Simulation summary

Within r2SCAN, TaTi intermetallic in No. 123 (3:3 superlattice) is found to have a density of electronic states g(E) within roughly 0.4 eV on either side of the Fermi level of 1.612 states/eV per atom.
Within WC, Pd4Si (palladium silicide) in No. 65 is found to have a density of electronic states g(E) within roughly 0.4 eV on either side of the Fermi level of 0.485 states/eV per atom.
defect chalcopyrite HgGa2S4 in I-4 was studied in PBEsol, where its mass per unit volume equals 5.005 g/cc, its mean distance to the closest neighbouring atom equals 2.322 Å, its a-axis lattice constant equals 5.511 Å, its cell parameter along the c axis equals 10.23 Å and its Ga–neighbour distance averaged over the 4 closest atoms equals 2.287 Å. In experiments on HgGa2S4 (I-4), the density is 5 g/cm³ (defect chalcopyrite) and a = 5.5 Å.
Within AM05, BaSrPb2Br2 in R3m (1 + 1 superlattice) (remark: doubtful: it includes the strain energy of another functional's geometry) is found to have a ΔHf of -1.26 eV/atom.
CuAgO3 in C2 (1 + 1 superlattice) was studied in r2SCAN (remark: doubtful), where its directional harmonic mean hole mass ⟨1/mh*⟩⁻¹ equals 3.011 m0.
Within LDA, a nanosheet of Mn2Ga2Se5 (manganese gallium selenide) (remark: not the ground state) is found to have a density of electronic states g(E) within roughly 0.2 eV on either side of the Fermi level of 0.314 states/eV per atom and a largest local magnetic moment (spin contribution) of 4.071 μ_B.
Cu2PdAuSn2 in P4/nmm (2 + 2 superlattice) was studied in HSE06 (remark: doubtful: it includes the strain energy of another functional's geometry), where its ΔHf equals -0.22 eV/atom.
Within r2SCAN+rVV10, a nanosheet of SnZnS2 (tin zinc sulfide) (bilayer, 180° twist, S above a hollow site) is found to have a density of electronic states g(E) within roughly 0.2 eV on either side of the Fermi level of 0.263 states/eV per atom and an adhesion energy between the two layers of 0.353 J/m².